MgO, magnesium-site cerium, 1×10²⁰ cm⁻³ of defects in the +2 charge state, neglecting phonon-carrier scattering
functional: HSE06 (partly with r2SCAN force constants) + T-matrix and Boltzmann transport
remark: the same calculation in r2SCAN missed its lab check on dopants that give free carriers; the defect's scattering is probably a little low
mean phonon-defect scattering rate from the force-constant change alone (2 THz): 0.37 ns⁻¹
mean phonon-defect scattering rate from the force-constant change alone (3 THz): 2.2 ns⁻¹
mean phonon-defect scattering rate from the force-constant change alone (4 THz): 7.3 ns⁻¹
mean phonon-defect scattering rate from the force-constant change alone (6 THz): 50 ns⁻¹
mean phonon-defect scattering rate from the force-constant change alone (8 THz): 150 ns⁻¹
mean phonon-defect scattering rate from the force-constant change alone (12 THz): 230 ns⁻¹

Ge, substitutional tungsten, defect conc. 1E20/cm³, zero charge, 2 unpaired e⁻
functional: PBEsol (partly with r2SCAN force constants) + T-matrix and Boltzmann transport
remark: the same calculation in r2SCAN missed its lab check; leaves out scattering by the defect's spin or reorientation; from a small supercell, whose images affect the defect strongly; the host's gap nearly or wholly closes in this functional
mean phonon-defect scattering rate from the force-constant change alone (0.5 THz): 0.076 ns⁻¹
mean phonon-defect scattering rate from the force-constant change alone (1 THz): 1.6 ns⁻¹
mean phonon-defect scattering rate from the force-constant change alone (1.5 THz): 25 ns⁻¹
mean phonon-defect scattering rate from the force-constant change alone (2 THz): 93 ns⁻¹
mean phonon-defect scattering rate from the force-constant change alone (3 THz): 61 ns⁻¹
mean phonon-defect scattering rate from the force-constant change alone (4 THz): 5.4 ns⁻¹

4H-SiC, silicon-site calcium, 4H phase, silicon k position, q = -2, 1×10²⁶ defects/m³, no scattering by free electrons or holes
functional: PBEsol (partly with r2SCAN force constants) + T-matrix and Boltzmann transport
remark: the same calculation in r2SCAN missed its lab check on dopants that give free carriers; the defect's scattering is probably a little low; from a small supercell, whose images affect the defect strongly
mean phonon-defect scattering rate from the force-constant change alone (2 THz): 0.62 ns⁻¹
mean phonon-defect scattering rate from the force-constant change alone (3 THz): 4.1 ns⁻¹
mean phonon-defect scattering rate from the force-constant change alone (4 THz): 31 ns⁻¹
mean phonon-defect scattering rate from the force-constant change alone (6 THz): 200 ns⁻¹
mean phonon-defect scattering rate from the force-constant change alone (8 THz): 110 ns⁻¹
mean phonon-defect scattering rate from the force-constant change alone (12 THz): 69 ns⁻¹

ZnInGaO$_{4}$ (space group No. 160), oxygen-site selenium, ordered model, O site with 1 Ga and 3 Zn nearest neighbors, neutral defect density 1e20 cm⁻³
functional: r2SCAN + T-matrix and Boltzmann transport
remark: this method missed its lab check; the real, disordered material conducts heat much less well
mean phonon-defect scattering rate from the force-constant change alone (0.5 THz): 0.0072 ns⁻¹
mean phonon-defect scattering rate from the force-constant change alone (1 THz): 0.14 ns⁻¹
mean phonon-defect scattering rate from the force-constant change alone (1.5 THz): 1.2 ns⁻¹
mean phonon-defect scattering rate from the force-constant change alone (2 THz): 11 ns⁻¹
mean phonon-defect scattering rate from the force-constant change alone (3 THz): 58 ns⁻¹
mean phonon-defect scattering rate from the force-constant change alone (4 THz): 48 ns⁻¹

cubic diamond (C), substitutional oxygen, q = +1, 1 unpaired spin, defect density 1e20 cm⁻³, without phonon-carrier scattering
functional: HSE06 (partly with r2SCAN force constants) + T-matrix and Boltzmann transport
remark: the same calculation in r2SCAN missed its lab check on dopants that give free carriers; leaves out scattering by the defect's spin or reorientation; from a small supercell, whose images affect the defect strongly
mean phonon-defect scattering rate from the force-constant change alone (4 THz): 0.16 ns⁻¹
mean phonon-defect scattering rate from the force-constant change alone (6 THz): 0.92 ns⁻¹
mean phonon-defect scattering rate from the force-constant change alone (8 THz): 3.4 ns⁻¹
mean phonon-defect scattering rate from the force-constant change alone (12 THz): 29 ns⁻¹
mean phonon-defect scattering rate from the force-constant change alone (16 THz): 96 ns⁻¹
mean phonon-defect scattering rate from the force-constant change alone (24 THz): 110 ns⁻¹

ZnO, oxygen-site phosphorus, 1 × 10²⁰ cm⁻³ neutral defects, each with 1 unpaired spin
functional: HSE06 (partly with r2SCAN force constants) + T-matrix and Boltzmann transport
remark: the same calculation in r2SCAN missed its lab check; leaves out scattering by the defect's spin or reorientation; the change in the bonds probably reaches beyond the atoms calculated
mean phonon-defect scattering rate from the force-constant change alone (1.5 THz): 20 ns⁻¹
mean phonon-defect scattering rate from the force-constant change alone (2 THz): 72 ns⁻¹
mean phonon-defect scattering rate from the force-constant change alone (3 THz): 79 ns⁻¹
mean phonon-defect scattering rate from the force-constant change alone (4 THz): 60 ns⁻¹

alpha-Al2O3 (space group R-3c), C on O's site, charge +4, C relaxed off the site, like an interstitial beside a vacancy, no free-carrier scattering, 1e20 defects/cm³
functional: PBEsol (partly with r2SCAN force constants) + T-matrix and Boltzmann transport
remark: the same calculation in r2SCAN missed its lab check on dopants that give free carriers; the defect's scattering is probably a little low
mean phonon-defect scattering rate from the force-constant change alone (2 THz): 3.7 ns⁻¹
mean phonon-defect scattering rate from the force-constant change alone (3 THz): 27 ns⁻¹
mean phonon-defect scattering rate from the force-constant change alone (4 THz): 160 ns⁻¹
mean phonon-defect scattering rate from the force-constant change alone (6 THz): 350 ns⁻¹
mean phonon-defect scattering rate from the force-constant change alone (8 THz): 310 ns⁻¹
mean phonon-defect scattering rate from the force-constant change alone (12 THz): 290 ns⁻¹

GaAs, arsenic-site germanium, 1×10²⁰ cm⁻³ of defects in the -1 charge state, neglecting phonon-carrier scattering
functional: HSE06 (partly with r2SCAN force constants) + T-matrix and Boltzmann transport
remark: the same calculation in r2SCAN missed its lab check on dopants that give free carriers; the defect's scattering is probably a little low; the change in the bonds probably reaches beyond the atoms calculated
mean phonon-defect scattering rate from the force-constant change alone (0.5 THz): 0.0013 ns⁻¹
mean phonon-defect scattering rate from the force-constant change alone (1 THz): 0.027 ns⁻¹
mean phonon-defect scattering rate from the force-constant change alone (1.5 THz): 0.28 ns⁻¹
mean phonon-defect scattering rate from the force-constant change alone (2 THz): 4.8 ns⁻¹
mean phonon-defect scattering rate from the force-constant change alone (3 THz): 7.0 ns⁻¹
mean phonon-defect scattering rate from the force-constant change alone (4 THz): 0.25 ns⁻¹